Computed values

We ran r2SCAN+D3(BJ)+SOC on cubic MgTiIrGa in No. 216 and found that its hole mass (harmonic mean over directions) is 0.803 m_e. We ran r2SCAN on monoclinic Sr$_{2}$Ag$_{2}$ZrSe$_{3}$S$_{2}$ in No. 12 and found that its hole mass (harmonic mean over directions) is 0.445 m_e and its energy of mixing from Sr2Ag2ZrS5 and Sr2Ag2ZrSe5 in the C2/m structure is 6.403 meV/atom. We ran MS2 on Mg5S3TeSe in Imm2 and found that its hole mass (harmonic mean over directions) is 0.410 m_e. When orthorhombic Sr$_{3}$AsSb in No. 59 is calculated with PBEsol, the hole mass (harmonic mean over directions) is 0.807 m_e, the shear modulus (Hill average) is 20.76 GPa, the Young's modulus (Hill average) is 52.00 GPa, the Poisson's ratio (Hill average) is 0.253, the longitudinal speed of sound in a polycrystal is 3.767 km/s and the transverse speed of sound in a polycrystal is 2.167 km/s. We ran r2SCAN on monoclinic InAlGa2P3Sb in Pm, no. 6 and found that its hole mass (harmonic mean over directions) is 0.175 m_e, its shear modulus (Hill average) is 41.89 GPa, its Young's modulus (Hill average) is 105.3 GPa, its energy of mixing from InGa3P3Sb and InAl3P3Sb in the Pm structure is -14.21 meV/atom, its Poisson's ratio (Hill average) is 0.257 and its Vickers hardness (empirical estimate) is 6.326 GPa. We ran r2SCAN+rVV10 on Ti3Pt2NiGe3 in P3m1 and found that its hole mass (harmonic mean over directions) is 0.765 m_e. We ran r2SCAN on orthorhombic MgZnHf$_{4}$O$_{10}$ in No. 38 (remark: doubtful) and found that its hole mass (harmonic mean over directions) is 1.135 m_e. We ran LDA on orthorhombic BaPbHf$_{2}$O$_{6}$ in No. 44 (remark: doubtful) and found that its hole mass (harmonic mean over directions) is 1.225 m_e. When monoclinic LiCd$_{2}$GaSe$_{3}$S in No. 8 is calculated with PBEsol, the hole mass (harmonic mean over directions) is 0.362 m_e, the shear modulus (Hill average) is 16.67 GPa, the Young's modulus (Hill average) is 44.66 GPa, the highest zone-centre vibration of the computed cell is 352.8 cm⁻¹, the energy of mixing from LiCd2GaS4 and LiCd2GaSe4 in the I-42m structure is 2.224 meV/atom and the Poisson's ratio (Hill average) is 0.339. We ran LDA on trigonal YScCu$_{2}$O$_{4}$ in No. 164 (remark: doubtful) and found that its hole mass (harmonic mean over directions) is 1.930 m_e. We ran rev-vdW-DF2 on monoclinic Bi$_{7}$SbS$_{12}$ in No. 6 and found that its hole mass (harmonic mean over directions) is 2.059 m_e and its energy of mixing from Sb2S3 and Bi2S3 in the Pnma structure is 0.827 meV/atom. We ran PBEsol on tetragonal Mg$_{2}$Hg$_{3}$S$_{4}$Se in No. 119 and found that its hole mass (harmonic mean over directions) is 0.241 m_e. When a two-dimensional crystal of monoclinic Bi$_{5}$SbS$_{3}$Te$_{6}$ in No. 8 (2 monolayers) is calculated with r2SCAN+D3(BJ), the hole mass (harmonic mean over directions) is 0.832 m_e. When monoclinic La$_{2}$NiTiO$_{6}$ in No. 14 is calculated with r2SCAN (remark: doubtful), the hole mass (harmonic mean over directions) is 0.941 m_e. We ran rMS-RPBEl on Rb5ClI4 in Immm and found that its hole mass (harmonic mean over directions) is 1.651 m_e. We ran r2SCAN on tetragonal K$_{2}$TeI$_{4}$ in No. 139 and found that its hole mass (harmonic mean over directions) is 3.317 m_e, its shear modulus (Hill average) is 4.70 GPa, its Young's modulus (Hill average) is 12.12 GPa, its elastic constant C11 is 26.39 GPa, its elastic constant C12 is 5.47 GPa and its elastic constant C13 is 2.61 GPa.